Computed values

crystal	system	method	remark	log10 of the net rate per site in s⁻¹ at 150 °C, ignoring competing reactions	log10 of the net rate per site in s⁻¹ at 250 °C, ignoring competing reactions	log10 of the net rate per site in s⁻¹ at 350 °C, ignoring competing reactions	log10 of the net rate per site in s⁻¹ at 450 °C, ignoring competing reactions
amorphous SiO₂ substrate (OH density 4.1/nm²) after the Ru(tmm)(CO)₃ precursor chemisorbs on O-H* without ligand loss to give O-Ru(CO)₃(tmm·H)*	reaction Ru(CO)3(tmm·H)* + H2 → RuH(CO)3* + tmm·H2, 10 Pa gas pressure, 1.45 nm² cell	transition-state theory on HSE06-D3(BJ)//r²SCAN+rVV10	not checked against measurements; one patch of a glass that a learned potential made; the slab has a lower form	-8.6	-6.3	-4.7	-3.5